compound  symmetry  theory  energy width of the hyperbolic regime [eV]  chroma C*  L* value  a*  b*  minimum ħω_p over polarizations [eV]
Sc<sub>4</sub>CoNi<sub>2</sub>  #139  r²SCAN  0.00  2  69.9  1  -1  2.51
Fe<sub>7</sub>Ni<sub>2</sub>  #164  r²SCAN  0.00  4  81  1  4  6.45
Cu<sub>8</sub>As  #139  r²SCAN+rVV10  0.00  6  83  5  3  6.18
ScTe  P63/mmc  r²SCAN  0.00  19  54  19  2  1.84